Al(N(CH<sub>3</sub>)<sub>2</sub>)(CH<sub>3</sub>)<sub>2</sub>* → Al(CH<sub>3</sub>)<sub>2</sub>* + N(CH<sub>3</sub>)<sub>2</sub>* on the Al-terminated γ-TiAl(110) surface; harmonic transition-state theory on r2SCAN+rVV10//rev-vdW-DF2 (remark: the same calculation in rev-vdW-DF2 missed its lab check on barriers; the slab's lower magnetic state isn't used; further bonds break past the saddle); 200 °C forward rate constant, log10(k/s⁻¹): 5.6; 300 °C forward rate constant, log10(k/s⁻¹): 7.0; 400 °C forward rate constant, log10(k/s⁻¹): 8.0; log10 of the reverse rate coefficient in s⁻¹ per surface site at 300 °C, for unit coverages of the reacting species: 9.6; log10 of the reactive uptake coefficient per gas-surface collision at T = 300 °C: 0.0
dissociation of adsorbed CH<sub>3</sub>CH<sub>2</sub>CH<sub>2</sub> into adsorbed CH<sub>3</sub>CHCH<sub>2</sub> and H on the Al/Ni-terminated NiAl(110) surface; r2SCAN+rVV10//rev-vdW-DF2 (remark: the same calculation in rev-vdW-DF2 missed its lab check); E<sub>a</sub> from the adsorbed reactant: 0.67 eV
Nb5Si3 (I4/mcm), r2SCAN structure; HSE06 hybrid DFT; v<sub>F</sub> (Fermi-surface average): 5.81 ×10⁵ m/s
F on O's site in amorphous In-Ga-Zn oxide (In:Ga:Zn = 2:1:3), at an O site originally bonded to In at 2.15 Å, In at 2.18 Å, In at 2.22 Å, In at 2.28 Å; HSE06 hybrid DFT (remark: a learned potential made the glass; not checked against measurements; one site in one model); V_O filling energy per ½F<sub>2</sub> (charge +2 vacant, +1 occupied, ε<sub>F</sub> at the CBM, negative if energy is released): -3.91 eV
reaction NBr<sub>3</sub>(g) → NBr<sub>2</sub>(g) + Br(g); B2GP-PLYP-D3(BJ)//ωB97X-D3(BJ) (remark: not checked against measurements); bond dissociation energy (BDE) at 0 K: 1.17 eV
2H-AlN, N vacancy, overall spin moment 1 μB when the defect charge is +2, 0 μB when it is +1; DD-r2SCAN + one-dimensional multiphonon theory with HSE06 coupling (remark: such values missed their lab check badly, and real capture can be far faster); direct nonradiative multiphonon hole capture cross section at T = 300 K, initial charge state +1: 1.6e-19 cm²
wurtzite AlN co-doped with Mg (16.7% of cation sites) and Ta (8.33% of cation sites), film orientation (0001), +3% biaxial strain, single quasi-random Al<sub>36</sub>Mg<sub>8</sub>Ta<sub>4</sub>N<sub>48</sub> supercell, mono-domain; r2SCAN+rVV10 (remark: this method missed its lab check); clamped-film piezoelectric coefficient d<sub>33</sub>,f along the film normal: 14.10 pm/V
hexagonal La<sub>2</sub>O<sub>3</sub>(0001) hydroxylated to 10.0 OH/nm², reaction O-H* + Ta(NtBu)(NEt2)3 → O-Ta(NtBu)(NEt2)2* + HNEt2 (first ligand exchange), surface supercell of 1.20 nm²; ωB97M-V//r2SCAN+rVV10 (remark: r2SCAN+rVV10 missed its lab check on barriers; crowded by its periodic images); activation energy from the adsorbed state: 0.47 eV; ΔE<sub>TS</sub> with reactants at infinite separation as reference: -1.22 eV; reverse reaction barrier relative to the adsorbed product state: 0.20 eV
Pca21-phase Hf<sub>0.5</sub>Zr<sub>0.5</sub>O<sub>2</sub> with silicon on 6.25% of its cation sites and charge-uncompensated vacancies on 1.56% of its O sites, 0 GPa, Hf<sub>15</sub>Zr<sub>15</sub>Si<sub>2</sub>O<sub>63</sub> quasirandom supercell, single configuration, single domain, 1-axis on the long axis, 3-axis on the polarization vector as defined from cubic fluorite; GGA-PBEsol (remark: not checked against measurements); clamped-film piezoelectric coefficient d33,f along c: -5.02 pm/V
TiSi2 (Fddd), Pd on Ti's site, rich limits set by the pure elements or spontaneous vacancies, ignoring other compounds; RPBE on r2SCAN geometries (remark: not checked against measurements); defect formation energy of dissolved Pd, Ti-rich chemical potentials, bulk Pd reference: 1.49 eV; defect formation energy of dissolved Pd, Si-rich chemical potentials, bulk Pd reference: -0.06 eV
α-cristobalite SiO<sub>2</sub>(101) with 4.9 Q3 silanols (single Si-OH) per nm², reaction O-SiHCl2* + NH3 → O-SiHCl(NH2)* + HCl (co-reactant's ligand exchange; following O-H* + SiHCl3 → O-SiHCl2* + HCl; the grafted Si is bonded to one O of the surface), surface supercell of 1.63 nm²; HSE06-D3(BJ)//r2SCAN+rVV10 (remark: not checked against measurements); adsorption energy before reaction (negative if bound): -0.72 eV; ΔE<sub>rxn</sub> from the separated reactants to the separated products: 0.19 eV; reaction energy at the most stable site found, from separated reactants to separated products: 0.06 eV; E<sub>rxn</sub> with the gaseous product still adsorbed, relative to the separated reactants: -0.33 eV; desorption energy of the gas-phase product: 0.52 eV
gaseous Ru(chd)(CO), name: carbonyl(1,3-cyclohexadiene)ruthenium; ωB97M-V without VV10//ωB97X-D3(BJ); permanent dipole moment (PDM): 2.81 D
clean W(110), surface W atom (bonded to 10 W, and to O of the adsorbate; level with the adsorbate-free surface's top heavy atom; one of 4 alike) beside reacted O2 (split into 2 × O (on W)), coverage 0.88 × 10¹⁴ cm⁻²; r2SCAN ΔSCF on r2SCAN+rVV10 geometries (remark: its lab check passed, but had no case like this; other products may be lower); W 4f7/2 core-level binding energy relative to E<sub>F</sub> (calibrated against one experimental peak): 31.43 eV; W 4f7/2 binding energy shift relative to the substrate peak: 0.04 eV; initial-state W 4f7/2 chemical shift referenced to the substrate signal: 0.21 eV; core-hole screening contribution to the W 4f7/2 BE shift relative to the substrate signal: -0.17 eV
monoclinic HfO2(010) between W(110) electrodes, O atom (bonded to 3 Hf at 2.09 to 2.27 Å and 1 W at 2.15 Å; 2.1 Å into the monoclinic HfO2(010) from the electrode's outer plane) in a stack; PBEsol ΔSCF on r2SCAN geometries (remark: atoms' shifts narrowly missed their lab check; one small model of the interface; the oxide's binding energies are probably too high); O 1s core-level binding energy referenced to E<sub>F</sub> and calibrated against one experimental peak: 531.45 eV
gas-phase dissociation Pt(O2CH)2⁺ → Pt(O2CH) + O2CH⁺ (rearranged); ωB97M-V//ωB97X-D3(BJ) (remark: not checked against measurements); dissociation energy at 0 K: 2.66 eV
non-crystalline In–Ga–Zn oxide with [In]:[Ga]:[Zn] = 2:1:1, O atom (neighbours In at 2.15 Å (which has 5 O), In at 2.17 Å (6 O), In at 2.18 Å (6 O), In at 2.45 Å (6 O)), pristine structure from quench run 4, 1 eV line broadening, absolute energy scale set by the measured peak of ZnO; r2SCAN with half a core hole (remark: not checked against measurements; a learned potential made the glass); O K-edge XANES peak height (absolute cross section, peak 1 of 3): 1.09 Mb; maximum cross-section σ<sub>max</sub> of O K-edge absorption peak 2 of 3: 1.02 Mb; maximum cross-section of the 3rd of 3 peaks in the O K-edge absorption spectrum: 0.48 Mb